Relaxed structures from a DFT study of these cases:
- tetrakis(dimethylamido)titanium adsorbed on a disordered RuO2 layer on Ru(0001), with 3.8 OH per nm² (a model of ruthenium's native oxide)
- the reaction O-H* + Ti(NMe2)4 → O-Ti(NMe2)3* + HNMe2 (Ti(NMe2)4 = tetrakis(dimethylamido)titanium) on a disordered RuO2 layer on Ru(0001), with 3.8 OH per nm² (a model of ruthenium's native oxide)
- the reaction Ti(NMe2)4 → Ti(NMe2)3* + NMe2* (Ti(NMe2)4 = tetrakis(dimethylamido)titanium) on a disordered RuO2 layer on Ru(0001), with 3.8 OH per nm² (a model of ruthenium's native oxide)

They can include metastable forms and reference structures, such as a clean host or a free molecule. Learned potentials proposed many of the starting structures, and made any amorphous part.

A slab (C8H30N4O35Ru91Ti, net moment 4.6 μB), relaxed in r2SCAN+rVV10 with the first 25 atoms held:
169
Lattice="13.485 0 0 -6.7425 11.6784 0 0 0 32.5" pbc="T T F"
Ru 1.348 0.779 6
Ru 4.045 0.779 6
Ru 6.742 0.779 6
Ru 9.44 0.779 6
Ru 12.136 0.779 6
Ru 0 3.114 6
Ru 2.697 3.114 6
Ru 5.394 3.114 6
Ru 8.091 3.114 6
Ru 10.788 3.114 6
Ru -1.348 5.45 6
Ru 1.348 5.45 6
Ru 4.045 5.45 6
Ru 6.742 5.45 6
Ru 9.44 5.45 6
Ru -2.697 7.786 6
Ru 0 7.786 6
Ru 2.697 7.786 6
Ru 5.394 7.786 6
Ru 8.091 7.786 6
Ru -4.045 10.121 6
Ru -1.348 10.121 6
Ru 1.348 10.121 6
Ru 4.045 10.121 6
Ru 6.742 10.121 6
Ru 5.385 1.56 8.026
Ru 1.334 3.901 8.023
Ru 4.038 3.905 8.037
Ru 9.435 3.885 8.018
Ru -2.681 6.222 8.026
Ru -0.021 6.244 8.039
Ru -4.044 8.544 8.042
Ru -1.349 8.567 8.047
Ru 1.353 8.566 8.036
Ru 6.745 8.559 8.021
Ru -5.373 10.917 8.035
Ru -2.702 10.891 8.036
Ru 0.004 1.538 8.076
Ru 8.099 1.546 8.059
Ru 10.789 1.539 8.076
Ru 2.667 1.563 8.067
Ru -1.359 3.899 8.059
Ru 6.744 3.887 8.057
Ru 2.73 6.237 8.054
Ru 5.412 6.212 8.077
Ru 8.078 6.238 8.06
Ru 4.074 8.591 8.069
Ru 0 10.892 8.059
Ru 2.718 10.888 8.104
Ru 5.397 10.915 8.065
Ru 1.346 5.527 10.029
Ru 6.682 0.754 10.1
Ru 4.033 0.871 10.099
Ru 5.394 3.087 10.097
Ru 8.09 3.06 10.094
Ru 10.739 3.091 10.06
Ru -0.031 3.187 10.076
Ru 2.61 3.172 10.113
Ru 6.777 5.359 10.148
Ru 9.444 5.418 10.051
Ru -2.692 7.732 10.085
Ru -0.02 7.802 10.112
Ru 2.78 7.799 10.098
Ru 8.169 7.781 10.138
Ru 1.251 10.027 10.146
Ru -3.981 10.062 10.107
Ru -1.302 10.129 10.144
Ru 6.831 10.255 10.063
Ru 1.317 0.832 10.216
Ru 12.173 0.831 10.221
Ru 9.428 0.853 10.195
Ru -1.303 5.448 10.199
Ru 4.105 5.459 10.161
Ru 5.433 7.703 10.152
Ru 4.259 10.055 10.285
O 2.606 10.774 11.382
O -0.604 4.29 11.776
O -2.771 9.841 11.837
O 8.854 2.172 11.919
O 6.546 0.578 12.018
O 3.981 1.322 11.971
O 9.543 5.055 11.972
O 1.208 6.116 11.992
O 2.271 3.502 12.078
O 5.71 7.396 12.056
O 8.464 7.63 12.138
O 3.004 7.999 12.065
O 1.311 1.035 12.241
O 11.948 1.168 12.188
Ru 6.839 8.935 12.243
O 5.094 9.972 12.235
Ru 4.135 3.284 12.328
O 6.89 4.785 12.293
Ru -3.919 11.511 12.344
Ru 6.811 2.485 12.444
O 4.178 5.303 12.395
Ru 6.51 11.402 12.368
Ru -2.986 7.986 12.636
Ru -0.265 7.492 12.682
Ru 1.685 9.391 12.669
Ru -2.13 5.44 12.769
Ru -0.85 10.423 12.757
O -5.409 10.284 12.912
Ru 0.901 4.563 13.132
Ru 2.697 6.48 13.24
Ru 8.274 5.829 13.268
O 11.006 3.64 13.522
Ru 5.815 5.988 13.49
O 5.304 2.74 13.584
O -1.436 8.691 13.595
Ru 9.241 2.74 13.736
O -0.502 5.833 13.818
O -3.381 6.507 13.849
O 1.314 7.848 13.824
O 0.712 10.58 13.776
O 0.242 3.026 13.867
O -2.44 11.278 13.858
H 7.675 0.729 14.021
H 4.576 0.507 14.07
Ru 12.159 2.101 14.06
O 7.576 1.694 14.183
O 7.168 7.021 14.346
H 3.62 9.914 14.266
O 12.973 0.283 14.373
O 8.438 4.257 14.395
O 4.307 6.985 14.442
O 2.299 4.936 14.597
O 10.362 1.582 14.702
H 5.542 11.43 14.897
H 6.409 4.174 15.006
O 5.683 4.818 14.997
H 2.567 11.099 15.066
H 4.238 6.517 15.288
C 3.298 10.314 15.25
H 1.834 5.303 15.361
H 5.469 9.017 15.666
H 2.8 9.496 15.787
H -1.267 4.618 16.011
N 4.443 10.826 15.99
N -1.258 2.496 16.101
H 10.62 3.885 16.059
H 0.696 3.292 16.193
H 0.607 1.536 16.303
C -1.85 3.797 16.446
C 5.26 9.722 16.48
H 7.338 2.346 16.626
C 0.117 2.46 16.605
Ti 10.829 0.959 16.716
H 8.773 3.34 16.891
H 6.214 10.075 16.865
H 0.769 11.536 16.934
N 9.047 1.282 17.234
C 8.227 2.471 17.257
H 4.745 9.164 17.274
H -1.869 3.916 17.536
C 8.318 0.096 17.64
H 0.112 2.541 17.695
H 2.241 10.909 17.702
H -0.031 0.107 17.879
H 7.89 2.69 18.28
N 11.549 0.779 18.497
H 7.872 0.238 18.634
C 12.873 0.264 18.786
H 6.069 10.98 19.315
H -0.044 0.951 19.43
H 9.867 1.459 19.551
C 10.857 1.053 19.741
H 10.756 0.141 20.348
H 11.419 1.778 20.349

A slab (C8H30N4O35Ru91Ti, net moment 6.5 μB), relaxed in r2SCAN+rVV10 with the first 25 atoms held:
169
Lattice="13.485 0 0 -6.7425 11.6784 0 0 0 32.5" pbc="T T F"
Ru 1.348 0.779 6
Ru 4.045 0.779 6
Ru 6.742 0.779 6
Ru 9.44 0.779 6
Ru 12.136 0.779 6
Ru 0 3.114 6
Ru 2.697 3.114 6
Ru 5.394 3.114 6
Ru 8.091 3.114 6
Ru 10.788 3.114 6
Ru -1.348 5.45 6
Ru 1.348 5.45 6
Ru 4.045 5.45 6
Ru 6.742 5.45 6
Ru 9.44 5.45 6
Ru -2.697 7.786 6
Ru 0 7.786 6
Ru 2.697 7.786 6
Ru 5.394 7.786 6
Ru 8.091 7.786 6
Ru -4.045 10.121 6
Ru -1.348 10.121 6
Ru 1.348 10.121 6
Ru 4.045 10.121 6
Ru 6.742 10.121 6
Ru 5.388 1.564 8.026
Ru 1.34 3.898 8.028
Ru 6.75 3.874 8.046
Ru 9.424 3.878 8.032
Ru -2.674 6.219 8.029
Ru -0.028 6.239 8.043
Ru 2.722 6.237 8.046
Ru 8.088 6.244 8.036
Ru -4.041 8.546 8.041
Ru -1.352 8.564 8.043
Ru 1.348 8.566 8.033
Ru 6.746 8.556 8.016
Ru -5.369 10.919 8.031
Ru -2.707 10.893 8.035
Ru 0.009 1.536 8.081
Ru 10.781 1.533 8.086
Ru 2.669 1.562 8.068
Ru 8.102 1.552 8.081
Ru -1.357 3.9 8.065
Ru 4.045 3.901 8.053
Ru 5.396 6.224 8.052
Ru 4.071 8.598 8.067
Ru -0.003 10.897 8.058
Ru 2.715 10.886 8.095
Ru 5.391 10.918 8.058
Ru 9.438 5.415 10.036
Ru 1.343 5.522 10.027
Ru 6.824 10.243 10.038
Ru 6.671 0.749 10.104
Ru 4.041 0.872 10.106
Ru 5.388 3.089 10.111
Ru 10.737 3.09 10.07
Ru -0.022 3.182 10.081
Ru 2.625 3.172 10.122
Ru 6.761 5.41 10.073
Ru 4.086 5.469 10.142
Ru -2.697 7.72 10.087
Ru 5.419 7.72 10.135
Ru -0.026 7.801 10.11
Ru 2.767 7.799 10.089
Ru 8.161 7.785 10.127
Ru 1.247 10.027 10.136
Ru -3.972 10.052 10.11
Ru -1.305 10.124 10.131
Ru 1.319 0.832 10.243
Ru 12.169 0.843 10.212
Ru 9.423 0.858 10.239
Ru 8.116 3.031 10.177
Ru -1.306 5.441 10.252
Ru 4.242 10.076 10.28
O 2.585 10.746 11.399
O -0.636 4.191 11.802
O 8.928 2.129 11.916
O 9.49 4.993 11.944
O -2.798 9.779 11.856
O 6.506 0.526 12.012
O 4.023 1.319 11.984
O 6.697 5.122 12.03
O 1.169 6.055 11.986
O 2.32 3.463 12.091
O 5.604 7.509 12.069
O 8.445 7.636 12.147
O 2.95 7.958 12.064
O 12.026 1.202 12.174
Ru 6.83 8.974 12.235
O 5.114 10.044 12.225
O 1.368 1.059 12.258
Ru 6.57 11.431 12.317
Ru -3.879 11.504 12.343
Ru 4.195 3.253 12.381
O 4.114 5.307 12.353
Ru -3.016 7.906 12.648
Ru 1.633 9.336 12.644
Ru 7 2.32 12.657
Ru -0.321 7.403 12.66
Ru -0.878 10.356 12.743
Ru -2.195 5.323 12.796
O -5.376 10.283 12.881
Ru 0.899 4.492 13.13
Ru 8.138 5.802 13.118
Ru 2.639 6.447 13.239
Ru 5.698 6.095 13.435
O -1.463 8.617 13.594
O 5.389 2.649 13.653
O 7.901 3.922 13.712
O 10.971 3.613 13.832
O -0.537 5.747 13.801
O -3.469 6.395 13.821
O 1.239 7.808 13.814
O 0.692 10.52 13.771
O 0.259 2.972 13.935
O -2.435 11.246 13.869
H 7.841 0.431 14.116
H 4.61 0.468 14.073
Ru 12.201 1.999 14.13
Ru 9.28 2.638 14.128
O 7.707 1.398 14.309
O 7.174 6.923 14.346
O 13.029 0.139 14.355
O 4.205 7.058 14.452
O 10.543 1.128 14.635
O 2.292 4.894 14.59
H 5.553 11.253 14.642
H 5.555 3.974 14.651
O 5.508 4.908 14.937
H 3.577 10.59 15.053
H 4.163 6.533 15.267
H 1.816 5.237 15.358
H 2.157 9.789 15.723
H 8.552 5.189 15.817
H -1.258 4.419 15.855
H 10.288 4.868 15.933
C 3.058 10.357 15.985
N 9.033 3.168 16.146
N -1.208 2.325 16.157
H 6.954 3.561 16.162
H 0.307 3.766 16.34
C 9.315 4.599 16.331
H 0.671 1.36 16.398
H 7.387 1.877 16.529
C -0.776 3.684 16.495
Ti 10.286 1.62 16.57
H 3.695 9.691 16.589
C 7.674 2.914 16.671
N 2.711 11.569 16.702
H 12.764 0.357 16.813
C -0.325 1.375 16.853
H 0.745 11.017 17.197
H 9.261 4.853 17.393
H -0.989 3.904 17.545
H 7.676 3.159 17.738
C 1.684 11.303 17.692
H -0.244 1.67 17.902
H 8.24 0.503 18.309
H 1.969 10.475 18.357
N 10.557 1.783 18.498
H 10.455 3.885 18.618
H 4.137 11.408 18.809
C 10.656 3.017 19.245
C 10.906 0.67 19.357
H 11.656 3.149 19.69
H 11.916 0.792 19.778
H 9.937 3.033 20.078
H 10.215 0.593 20.21

A slab (C8H30N4O35Ru91Ti, net moment 6.4 μB), relaxed in r2SCAN+rVV10 with the first 25 atoms held:
169
Lattice="13.485 0 0 -6.7425 11.6784 0 0 0 32.5" pbc="T T F"
Ru 1.348 0.779 6
Ru 4.045 0.779 6
Ru 6.742 0.779 6
Ru 9.44 0.779 6
Ru 12.136 0.779 6
Ru 0 3.114 6
Ru 2.697 3.114 6
Ru 5.394 3.114 6
Ru 8.091 3.114 6
Ru 10.788 3.114 6
Ru -1.348 5.45 6
Ru 1.348 5.45 6
Ru 4.045 5.45 6
Ru 6.742 5.45 6
Ru 9.44 5.45 6
Ru -2.697 7.786 6
Ru 0 7.786 6
Ru 2.697 7.786 6
Ru 5.394 7.786 6
Ru 8.091 7.786 6
Ru -4.045 10.121 6
Ru -1.348 10.121 6
Ru 1.348 10.121 6
Ru 4.045 10.121 6
Ru 6.742 10.121 6
Ru 5.387 1.559 8.03
Ru 1.342 3.893 8.034
Ru 6.752 3.876 8.046
Ru 9.429 3.876 8.016
Ru -2.677 6.227 8.018
Ru -0.023 6.243 8.033
Ru 2.724 6.24 8.048
Ru 8.08 6.247 8.033
Ru -4.046 8.548 8.045
Ru -1.351 8.567 8.045
Ru 1.35 8.57 8.038
Ru 6.743 8.561 8.024
Ru -5.375 10.917 8.035
Ru -2.706 10.894 8.037
Ru 0.002 1.544 8.066
Ru 8.101 1.542 8.072
Ru 10.784 1.535 8.079
Ru 2.677 1.573 8.077
Ru -1.359 3.896 8.063
Ru 4.038 3.9 8.06
Ru 5.398 6.222 8.057
Ru 4.072 8.594 8.072
Ru -0.004 10.894 8.063
Ru 2.715 10.881 8.085
Ru 5.394 10.918 8.081
Ru 9.437 5.427 10.009
Ru 1.336 5.523 10.023
Ru 6.688 0.75 10.116
Ru 4.044 0.865 10.113
Ru 8.098 3.038 10.13
Ru 5.396 3.093 10.098
Ru 10.732 3.084 10.066
Ru -0.032 3.183 10.082
Ru 6.759 5.396 10.08
Ru 4.089 5.462 10.145
Ru -2.703 7.724 10.089
Ru -0.022 7.802 10.114
Ru 2.767 7.793 10.107
Ru 8.152 7.776 10.136
Ru 1.242 10.031 10.147
Ru -3.983 10.058 10.108
Ru -1.311 10.133 10.139
Ru 6.829 10.257 10.07
Ru 1.321 0.837 10.185
Ru 12.181 0.816 10.208
Ru 9.435 0.854 10.218
Ru 2.621 3.172 10.165
Ru -1.314 5.451 10.184
Ru 5.41 7.7 10.156
Ru 4.247 10.061 10.289
O 2.592 10.744 11.391
O -0.65 4.239 11.774
O -2.826 9.799 11.845
O 9.02 2.106 11.867
O 9.485 5.065 11.903
O 4.009 1.307 11.991
O 1.145 6.052 11.981
O 6.595 0.566 12.058
O 2.27 3.443 12.126
O 6.717 5.027 12.061
O 5.611 7.442 12.085
O 2.95 7.913 12.087
O 1.312 1.004 12.21
O 11.958 1.153 12.242
O 8.401 7.601 12.165
Ru 6.796 8.94 12.247
O 5.072 9.981 12.236
Ru 4.154 3.252 12.378
O 4.098 5.283 12.366
Ru 6.519 11.378 12.383
Ru -3.909 11.506 12.353
Ru 7.072 2.413 12.538
Ru -0.342 7.446 12.65
Ru -2.197 5.431 12.729
Ru -3.064 7.948 12.661
Ru 1.644 9.33 12.667
Ru -0.893 10.369 12.731
O -5.406 10.257 12.891
Ru 0.826 4.508 13.148
Ru 8.153 5.766 13.144
Ru 2.597 6.398 13.25
O 10.949 3.669 13.483
Ru 5.709 6.012 13.454
O 5.461 2.656 13.556
O -1.489 8.645 13.587
O 8.053 3.792 13.669
O -0.574 5.791 13.791
O -3.475 6.411 13.831
O 1.209 7.793 13.817
O 0.646 10.511 13.771
O -2.449 11.249 13.861
Ru 12.01 2.05 13.963
Ru 9.491 2.513 14.037
O 0.114 2.991 13.988
H 2.837 9.81 13.976
H 4.595 0.474 14.054
H 7.887 0.421 14.323
O 13.178 0.397 14.408
O 7.17 6.846 14.381
O 4.191 6.915 14.487
O 2.229 4.855 14.608
H 4.219 10.614 14.618
O 10.593 1.032 14.738
H 5.634 3.887 14.67
O 8.024 1.282 14.784
O 5.546 4.817 14.955
C 3.435 9.97 15.005
H 5.953 11.495 15.007
H 3.765 8.945 15.196
H 4.151 6.32 15.255
H 1.766 5.192 15.387
H -2.39 4.522 15.797
H 1.035 9.184 15.895
N 9.606 3.018 16.011
H 8.696 4.943 16.028
N 2.635 10.541 15.969
H 7.574 3.584 16.14
H 6.36 1.674 16.229
H 11.722 2.881 16.157
Ti 9.285 0.848 16.44
C 10.904 3.596 16.35
C 8.552 3.94 16.447
C 1.769 9.568 16.614
H 5.064 10.932 16.881
H 2.353 8.712 16.978
C 6.411 1.325 17.257
H 5.709 0.487 17.372
H 12.776 0.669 17.358
H 10.944 3.816 17.42
H 1.236 10.019 17.447
H 8.578 4.013 17.541
C 11.92 0.033 17.635
N 7.76 0.905 17.603
N 10.7 0.795 17.771
H 6.071 2.129 17.925
H 5.439 11.217 18.581
C 10.76 1.655 18.931
H 11.652 2.297 18.915
C 7.781 0.439 18.978
H 9.877 2.294 18.991
H 0.275 11.341 19.13
H 8.749 0.019 19.239
H 7.546 1.254 19.679
H 10.815 1.065 19.857

A slab (C8H30N4O35Ru91Ti, net moment 2.8 μB), relaxed in r2SCAN+rVV10 with the first 25 atoms held:
169
Lattice="13.485 0 0 -6.7425 11.6784 0 0 0 32.5" pbc="T T F"
Ru 1.348 0.779 6
Ru 4.045 0.779 6
Ru 6.742 0.779 6
Ru 9.44 0.779 6
Ru 12.136 0.779 6
Ru 0 3.114 6
Ru 2.697 3.114 6
Ru 5.394 3.114 6
Ru 8.091 3.114 6
Ru 10.788 3.114 6
Ru -1.348 5.45 6
Ru 1.348 5.45 6
Ru 4.045 5.45 6
Ru 6.742 5.45 6
Ru 9.44 5.45 6
Ru -2.697 7.786 6
Ru 0 7.786 6
Ru 2.697 7.786 6
Ru 5.394 7.786 6
Ru 8.091 7.786 6
Ru -4.045 10.121 6
Ru -1.348 10.121 6
Ru 1.348 10.121 6
Ru 4.045 10.121 6
Ru 6.742 10.121 6
Ru 5.386 1.561 8.029
Ru 1.339 3.901 8.027
Ru 4.036 3.899 8.039
Ru 9.433 3.88 8.012
Ru -2.681 6.226 8.022
Ru -0.017 6.243 8.037
Ru -4.044 8.545 8.042
Ru 1.351 8.567 8.035
Ru 6.743 8.557 8.018
Ru -5.371 10.917 8.039
Ru -2.7 10.889 8.038
Ru 0.006 1.536 8.069
Ru 8.099 1.549 8.065
Ru 10.783 1.545 8.073
Ru 2.665 1.565 8.075
Ru -1.36 3.895 8.056
Ru 6.746 3.883 8.064
Ru 2.727 6.231 8.051
Ru 5.41 6.207 8.074
Ru 8.073 6.238 8.055
Ru -1.348 8.569 8.052
Ru 4.075 8.591 8.065
Ru 0.001 10.892 8.059
Ru 2.715 10.886 8.102
Ru 5.395 10.915 8.069
Ru 9.436 5.421 10.033
Ru 1.345 5.532 10.037
Ru 6.685 0.754 10.108
Ru 4.035 0.873 10.101
Ru 5.394 3.087 10.107
Ru 8.096 3.061 10.115
Ru 10.741 3.093 10.057
Ru -0.032 3.19 10.072
Ru 2.598 3.167 10.139
Ru -2.69 7.739 10.09
Ru 5.428 7.694 10.145
Ru -0.017 7.798 10.116
Ru 2.772 7.793 10.085
Ru 8.165 7.784 10.132
Ru 1.252 10.026 10.15
Ru -3.988 10.065 10.104
Ru 6.829 10.251 10.062
Ru 1.31 0.835 10.233
Ru 12.167 0.812 10.185
Ru 9.434 0.851 10.198
Ru -1.302 5.437 10.165
Ru 6.771 5.362 10.151
Ru 4.1 5.454 10.159
Ru -1.298 10.125 10.156
Ru 4.259 10.053 10.279
O 2.615 10.774 11.382
O -0.588 4.273 11.762
O -2.703 9.896 11.824
O 8.886 2.173 11.94
O 9.5 5.129 11.949
O 6.581 0.565 12.028
O 3.988 1.326 11.973
O 1.204 6.121 12.002
O 2.986 7.99 12.04
O 2.228 3.491 12.11
O 5.704 7.393 12.056
O 8.45 7.665 12.138
O 11.906 1.117 12.213
O 5.088 9.969 12.23
O 1.301 1.034 12.265
Ru 4.098 3.289 12.332
O 6.86 4.839 12.283
Ru 6.826 8.94 12.251
Ru -3.909 11.513 12.337
Ru 6.868 2.458 12.448
O 4.143 5.304 12.376
Ru 6.53 11.368 12.374
Ru -2.991 8.051 12.635
Ru -2.153 5.517 12.706
Ru -0.25 7.524 12.685
Ru 1.711 9.397 12.682
Ru -0.792 10.437 12.784
O -5.389 10.268 12.916
Ru 0.847 4.567 13.143
O 10.992 3.69 13.289
Ru 8.25 5.873 13.251
Ru 2.708 6.49 13.27
Ru 5.753 6.045 13.492
O 5.336 2.733 13.562
O -1.43 8.714 13.604
Ru 12.075 2.121 13.819
Ru 9.322 2.783 13.762
O -0.54 5.849 13.779
O -3.387 6.549 13.823
O 1.331 7.862 13.845
O 0.775 10.582 13.81
O -2.407 11.305 13.856
H 4.613 0.544 14.016
H 7.759 0.752 14.104
O 0.13 3.043 14.096
O 7.662 1.723 14.22
O 8.429 4.28 14.297
O 4.241 6.954 14.301
O 12.939 0.324 14.388
O 7.135 7.029 14.371
H 5.806 3.878 14.677
O 2.189 5.023 14.662
H 0.313 0.503 14.796
O 10.569 1.959 14.9
O 5.74 4.78 15.055
H 3.612 1.968 15.239
H 1.659 5.454 15.347
H 4.253 6.305 15.928
H 3.232 3.514 15.971
H 5.598 0.707 16.076
C 3.649 2.526 16.188
H 7.872 6.117 16.264
H 9.259 5.078 16.563
H 6.133 7.453 16.581
N 4.994 2.621 16.698
H 2.977 2.009 16.89
N 4.46 6.228 16.939
C 5.606 1.346 16.97
C 8.357 5.503 17.022
Ti 5.622 4.365 17.107
H 4.678 8.335 17.06
C 5.264 7.428 17.239
H 6.646 1.473 17.269
H 2.569 7.1 17.325
N 7.474 4.462 17.501
H 2.636 5.325 17.493
C 3.182 6.255 17.66
H 5.071 0.804 17.764
H 8.931 3.01 17.944
H 8.68 6.151 17.852
H 5.586 7.409 18.281
C 8.134 3.582 18.439
H 3.364 6.351 18.73
H 3.613 2.82 18.854
H 7.424 2.883 18.881
N 5.105 4.285 19.013
H 8.599 4.155 19.256
C 4.036 3.505 19.587
H 6.532 5.703 19.607
H 3.221 4.139 19.974
C 5.683 5.152 20.012
H 4.395 2.911 20.442
H 4.954 5.882 20.406
H 6.036 4.574 20.881

A slab (C8H30N4O35Ru91Ti, net moment 4.2 μB), relaxed in r2SCAN+rVV10 with the first 25 atoms held:
169
Lattice="13.485 0 0 -6.7425 11.6784 0 0 0 32.5" pbc="T T F"
Ru 1.348 0.779 6
Ru 4.045 0.779 6
Ru 6.742 0.779 6
Ru 9.44 0.779 6
Ru 12.136 0.779 6
Ru 0 3.114 6
Ru 2.697 3.114 6
Ru 5.394 3.114 6
Ru 8.091 3.114 6
Ru 10.788 3.114 6
Ru -1.348 5.45 6
Ru 1.348 5.45 6
Ru 4.045 5.45 6
Ru 6.742 5.45 6
Ru 9.44 5.45 6
Ru -2.697 7.786 6
Ru 0 7.786 6
Ru 2.697 7.786 6
Ru 5.394 7.786 6
Ru 8.091 7.786 6
Ru -4.045 10.121 6
Ru -1.348 10.121 6
Ru 1.348 10.121 6
Ru 4.045 10.121 6
Ru 6.742 10.121 6
Ru 5.386 1.561 8.029
Ru 1.338 3.901 8.027
Ru 4.037 3.9 8.039
Ru 9.433 3.881 8.014
Ru -2.682 6.226 8.022
Ru -0.018 6.243 8.038
Ru -4.043 8.545 8.042
Ru 1.351 8.568 8.034
Ru 6.745 8.557 8.018
Ru -5.373 10.917 8.04
Ru -2.701 10.888 8.039
Ru 0.007 1.538 8.068
Ru 8.099 1.549 8.065
Ru 10.782 1.544 8.071
Ru 2.666 1.564 8.072
Ru -1.36 3.896 8.056
Ru 6.745 3.882 8.063
Ru 2.727 6.232 8.05
Ru 5.411 6.208 8.073
Ru 8.073 6.237 8.056
Ru -1.346 8.569 8.051
Ru 4.075 8.591 8.065
Ru -0.001 10.893 8.06
Ru 2.714 10.886 8.103
Ru 5.393 10.914 8.068
Ru 9.437 5.423 10.037
Ru 1.345 5.531 10.037
Ru 6.684 0.754 10.109
Ru 4.035 0.872 10.102
Ru 5.391 3.087 10.108
Ru 8.097 3.06 10.114
Ru 10.741 3.092 10.056
Ru -0.032 3.188 10.073
Ru 2.601 3.166 10.132
Ru -2.689 7.74 10.087
Ru 5.431 7.696 10.143
Ru -0.016 7.797 10.116
Ru 2.772 7.792 10.086
Ru 8.167 7.782 10.134
Ru 1.251 10.027 10.149
Ru -3.991 10.067 10.106
Ru 6.823 10.251 10.061
Ru 1.309 0.832 10.233
Ru 9.434 0.849 10.199
Ru 12.166 0.813 10.175
Ru -1.302 5.439 10.168
Ru 6.773 5.362 10.151
Ru 4.1 5.456 10.157
Ru -1.299 10.124 10.159
Ru 4.257 10.053 10.279
O 2.613 10.769 11.384
O -0.605 4.272 11.764
O -2.703 9.891 11.825
O 8.881 2.178 11.94
O 6.578 0.574 12.031
O 3.993 1.322 11.976
O 9.504 5.123 11.954
O 1.211 6.103 12.006
O 5.719 7.39 12.05
O 2.983 7.979 12.041
O 2.238 3.482 12.103
O 8.452 7.664 12.144
O 11.905 1.131 12.197
Ru 6.831 8.944 12.247
O 5.089 9.972 12.235
O 1.303 1.034 12.264
Ru 4.108 3.28 12.335
O 6.869 4.837 12.286
Ru -3.908 11.513 12.343
O 4.152 5.297 12.37
Ru 6.534 11.378 12.375
Ru 6.862 2.466 12.461
Ru -2.984 8.046 12.633
Ru -2.15 5.513 12.708
Ru -0.247 7.503 12.685
Ru 1.705 9.382 12.675
Ru -0.792 10.442 12.785
O -5.391 10.273 12.911
Ru 0.849 4.545 13.138
O 10.996 3.694 13.336
Ru 8.25 5.871 13.261
Ru 2.716 6.473 13.268
Ru 5.757 6.043 13.482
O 5.329 2.736 13.587
O -1.42 8.708 13.596
Ru 12.065 2.102 13.82
Ru 9.311 2.78 13.769
O -0.534 5.834 13.782
O -3.384 6.549 13.826
O 1.331 7.849 13.84
O 0.781 10.578 13.803
O -2.409 11.299 13.858
H 4.602 0.536 14.043
H 7.749 0.747 14.097
O 0.121 3.017 14.069
O 7.651 1.715 14.228
O 8.423 4.278 14.315
O 4.254 6.983 14.28
O 12.867 0.273 14.39
O 7.136 7.005 14.406
O 2.251 4.946 14.613
H 5.735 3.89 14.724
H 5.396 11.417 14.732
O 10.544 1.902 14.89
O 5.707 4.809 15.063
H 1.776 5.323 15.365
H 3.721 3.456 15.814
H 4.232 1.763 15.915
H 4.666 6.707 15.873
H 9.403 6.065 16.102
C 4.086 2.686 16.494
H 9.721 3.752 16.609
H 6.306 8.137 16.623
N 4.877 6.626 16.887
H 8.07 6.932 16.855
H 8.321 2.768 17.038
C 8.738 6.076 16.974
N 5.315 3.087 17.145
Ti 6.095 4.826 17.114
N 7.996 4.842 17.075
H 3.299 2.474 17.234
H 2.845 7.15 17.167
H 4.739 8.716 17.212
C 8.848 3.695 17.268
H 3.207 5.414 17.323
C 5.474 7.909 17.289
H 6.192 1.189 17.385
C 3.574 6.421 17.538
H 9.359 6.241 17.868
C 5.843 2.037 17.99
H 9.221 3.642 18.303
H 5.825 7.85 18.32
H 6.677 2.402 18.59
H 3.677 6.529 18.616
H 5.072 1.659 18.677
N 5.947 5.038 19.081
H 4.164 3.949 19.289
H 7.67 6.221 19.319
C 4.893 4.484 19.897
C 6.88 5.763 19.912
H 4.361 5.262 20.469
H 6.38 6.56 20.487
H 5.297 3.78 20.642
H 7.355 5.1 20.653
